First-principles data

r2SCAN+rVV10 predicts that F_S in a penta-PdS2 single layer without substrate has a stable defect charge q (E_F = midgap) of 0.00 e.
rev-vdW-DF2 gives an adatom of In on free-standing monolayer 1T-SnSe2 a stable defect charge q (E_F = midgap) of 1 e.
rev-vdW-DF2 gives OH on Se's site in free-standing monolayer WSe2 (2H) under 2% biaxial compression a stable defect charge q (E_F = midgap) of 1 e.
r2SCAN+rVV10 predicts that S-substitutional In in freestanding ML 1T-SnS2 (remark: a further charge may be stable) has a stable defect charge q (E_F = midgap) of 1 e.